DFT results

Task: estimate the r2SCAN result for a (001) film of YCoAl2 (about 14 Å thick, with Ga for the outermost Al).
Answer: work function φ 4.3 eV

Task: estimate the PBEsol result for a thin (101)-oriented layer of Ti1 Zn3 Zr2 (~12 Å slab cut parallel to {310} of the cubic parent structure, with Cu occupying the outermost Zn sites).
Answer: work function φ 4.1 eV

Q: What does PBEsol give for the (100) surface of Zr3W3N4 (C2) (3.9 Å film)?
A: The work function φ is 3.3 eV.

Q: What does HSE06 give for the (001) surface of BaCuGa2 (Cmcm) (10.6 Å film)?
A: The work function φ is 3.6 eV.